First-principles data

Q: What does HSE06 on r2SCAN geometries give for Cu interstitial in a-Al$_3$O$_3$N (charge +2, Fermi level at mid-gap, mean over cells' lowest sites) (remark: not checked against measurements; a learned potential made the glass; charge or spin leaves the guest in some cells; the glass settled further in some cells)?
A: The formation energy with μ_Cu set to the energy of an isolated Cu atom is -1.13 eV.

Q: What does PBE0-D3(BJ)/SMD//B3LYP-D4 give for the aqueous cleavage of the Si-Ge bond of SiH2(OH)-Ge(GeH3)3 (a cluster model of SiGe) by HF2⁻ (3 further explicit waters, etchant at 1 mol/L, associative path) (remark: this method missed its lab check)?
A: The ΔG$_{RC}$ relative to isolated reactants (T = 25 °C) is 19.4 kJ mol⁻¹, the G$_{rel}$ of the 1st TS (Si–F formation with 2-fold H transfer, 25 °C, separated reactants as reference) is 54.1 kJ mol⁻¹, the G$_{rel}$ of the 1st intermediate (adduct, T = 25 °C, referenced to separated reactants) is 39.7 kJ mol⁻¹, the relative free energy of the bond-cleaved second intermediate bearing a new group on its center (25 °C, sum of isolated reactants set to zero) is 13.2 kJ mol⁻¹, the ΔG(TS3, H transfer) vs. separated reactants at 25 °C is 20.4 kJ mol⁻¹ and the free energy of the product complex with respect to the isolated reactants at 25 °C is -55.8 kJ mol⁻¹.